DFT results

We ran r2SCAN meta-GGA on CaWO4 (space group Cmc21) (no spin) and found that its formation energy is -2.77 eV per atom. As measured, CaWO4 (I41/a) has a formation enthalpy of -392.5 kcal/mol (298 K).
We ran HSE06 hybrid DFT on CaPt<sub>3</sub>Ti<sub>4</sub>O<sub>12</sub> (space group Im-3, #204) and found that its formation energy is -2.26 eV per atom.
When AgIn8Ga7Al16O48 (space group P1) is calculated with HSE06 hybrid DFT, the formation energy is -2.31 eV per atom.
When Gd7TiV7SiO32 (space group Fmm2) is calculated with HSE06 hybrid DFT, the formation energy is -3.06 eV per atom.